First-principles data

Formula  Space group  System  Functional  Remark  Result
clean (110) surface of tungsten  -  reaction Hacac → C5H7O2* + H* (by C-H scission; Hacac = acetylacetone (enol)), surface cell area 1.13 nm², p = 10 Pa  transition-state theory on optB88-vdW//r2SCAN+rVV10  r2SCAN+rVV10 missed its lab check on sticking probabilities  k<sub>B</sub> T² d ln k/dT for the reaction from the adsorbed state at 250 °C 0.12 eV; log k (base 10, k in s⁻¹) for the surface reaction from the adsorbed state at 250 °C 12.0; base-10 logarithm of the reverse rate coefficient in s⁻¹ at 250 °C 5.4; log10 γ (γ = reaction probability per collision) at 250 °C 0.0
monoclinic HfO2  P21/c  P on O's site, on the O site with 4 Hf neighbours at a mean 2.20 Å, net spin 0 μB at charge +3 and 1 μB at charge +2, in a metastable form at charge +2  DD-r2SCAN  it has rearranged away from the named sites; one charge is never the lowest (negative U); such values missed their lab check  E<sub>em</sub> for electron capture at q = +3 (vertical, if radiative) 0.54 eV; vertical photoionization energy for electron emission from charge state +2 2.86 eV
gas-phase reaction Ir(MeCp)(chd) + HF → IrF(chd) + MeCpH  -  chd: 1,3-cyclohexadiene  transition-state theory on ωB97M-V//PBE0-D3(BJ)  not checked against measurements; the saddle lies below the separated products; the barrier from the reactants' complex may be much higher  lg(k′/s⁻¹) at 200 °C and 100 Pa coreactant partial pressure, pseudo-first-order -12.5; lg(k′/s⁻¹) at 300 °C and 100 Pa coreactant partial pressure, pseudo-first-order -9.9; lg(k′/s⁻¹) at 400 °C and 100 Pa coreactant partial pressure, pseudo-first-order -8.0
NZr  No. 225  Ru<sub>i</sub>  optB86b-vdW on r2SCAN geometries  not checked against measurements  E<sub>sol</sub>(Ru) vs. bulk Ru 8.61 eV
wurtzite GaN  -  Si<sub>N</sub>, C3v-symmetric defect, net charge -1  RPBE at r2SCAN's lattice  -  ⟨d(Si–Ga)⟩ over 4 Ga neighbors of the defect Si 2.194 angstrom
amorphous HfO2 between TiN(001) electrodes  -  O atom (bonded to 2 Hf at 1.99 to 2.11 Å and 1 Ti at 2.11 Å; 2.1 Å into the amorphous HfO2 from the electrode's outer plane) in a stack  PBEsol ΔSCF on r2SCAN geometries  atoms' shifts narrowly missed their lab check; one small model of the interface; the stack has a lower, rebuilt form; the shift's zero is unsure by a few tenths of an eV  E<sub>B</sub> − ⟨E<sub>B</sub>⟩ for O 1s (average taken in amorphous HfO<sub>2</sub>, 3–5.5 Å from the metal) -0.64 eV; initial-state contribution to the O 1s core-level shift relative to the mean line in the amorphous HfO<sub>2</sub> at 3 to 5.5 Å from the metal -0.48 eV; final-state term of ΔE<sub>B</sub>(O 1s) relative to the mean line 3–5.5 Å from the metal in a-HfO<sub>2</sub> -0.16 eV
methylated a-SiO<sub>2</sub> representing SiOCH, with surface densities of 2.8 nm⁻² for Si-CH<sub>3</sub> and 1.4 nm⁻² for OH  -  reaction [C4H12NSi]* + Ru(tmm)(CO)3 → [C4H12NSi]Ru(tmm)(CO)2* + CO (Ru(tmm)(CO)3 = tricarbonyl(trimethylenemethane)ruthenium) at a full inhibitor layer of bis(dimethylamino)dimethylsilane (bound by SiMe2(NMe2)2 + H* → SiC4H12N* + C2H7N; 0.7 per nm²), 1.45 nm² supercell  rev-vdW-DF2//r2SCAN+rVV10  not checked against measurements; an unconfirmed saddle; one patch of a glass that a learned potential made; the slab may have a lower form  transition-state energy referenced to the reactants at infinite separation 1.43 eV; barrier height measured from the adsorbed state 1.96 eV
reaction TaCp(CO)4* → TaCp(CO)3* + CO* on Al-terminated Al3Ta(110) precovered with 17.2 Al per nm²  -  surface cell area 1.86 nm²  RPBE//rev-vdW-DF2  -  energy of the activated complex relative to the reactant in the gas phase 1.79 eV; transition-state energy relative to that on the clean surface, both referenced to the gas phase 0.42 eV
Si (001) (2×1 phase, H-capped elsewhere)  -  band of the umbrella of SiH3 bonded to Si (2 modes per cell) at the reacting site after the step Si2H6(g) → SiH3* + SiH3* (at the two atoms of one dimer (bare Si and bare Si)), cell area 2.4 nm²  r2SCAN+rVV10  the product may have lower forms  ν̃_harm of the band's lowest-wavenumber component 850 1/cm; upper end of the band's harmonic frequency range 866 1/cm; ν̃_harm (E ⊥ surface) 866 1/cm; harmonic frequency for in-plane polarization 850 1/cm
wurtzite Al0.75Sc0.25N with Si on 6.25% of the cation sites and compensating vacancies on 2.08% of the cation sites  -  (0001) film at +2% biaxial strain, one quasi-random Al32Sc12Si3N48 cell  r2SCAN  the same calculation in HSE06 missed its lab check  calculated band gap (counting any defect levels) 3.07 eV
a single Cu adatom on Ru(0001) with Pb in a quarter of its top layer  -  -  r2SCAN+rVV10  not checked against measurements; the slab's magnetism may be an artefact; the added element's arrangement is assumed  lowest hopping diffusion barrier 0.641 eV; exchange-mechanism migration barrier of the adatom at the surface 1.174 eV
Ni(CH2CHCH2)Cp adsorbed on Ni(111)  -  -  detailed balance with unit sticking on optB88-vdW//rev-vdW-DF2  the same calculation in rev-vdW-DF2 missed its lab check on binding energies  log10(k<sub>des</sub>/s⁻¹) at 200 °C 6.1; log10(k<sub>des</sub>/s⁻¹) at 300 °C 7.9; log10(k<sub>des</sub>/s⁻¹) at 400 °C 9.2